Simulation summary

tetragonal potassium sodium vanadium oxide KNa$_2$VO$_4$ (I$\bar{4}$2m), Ba replacing Na, 1 in every 8 substituted by HSE06 hybrid DFT (remark: doubtful: it includes the strain energy of another functional's geometry) → substitutional energy 0.35 eV
powellite (CaMoO$_4$), Na replacing Ca, 1 in every 8 substituted by SOGGA (remark: doubtful: it includes the strain energy of another functional's geometry) → substitutional energy 5.38 eV
tetragonal silver zinc gallium oxide AgZn$_2$GaO$_4$ (I$\bar{4}$2m), Mg replacing Ag, 1 in every 4 substituted by DFT (PBEsol) → substitutional energy -4.19 eV
stannite Cu2CdSiTe4 (I-42m), Sc substituting for Cd, 1 in 4 by SevenNet-0 (machine-learned potential) → substitutional energy -1.25 eV